- Co4PtNi [P6/mmm]: PET-OMat-S (machine-learned potential) cell volume per atom 11.9 Å³/atom